PET-OMat-S (machine-learned potential) run on MgCdZnSe3 [Cm] finished: maximum zone-centre phonon frequency ω_max of the modelled cell = 295.2 cm^-1
optB88-vdW run on tin selenide [P3m1] (remark: doubtful: it relaxed to a cell whose proportions differ from the given one's by over 8%) finished: heat of formation = -0.45 eV per atom [measured: SnSe (Pnma): formation enthalpy = -0.488 eV/atom (298 K)]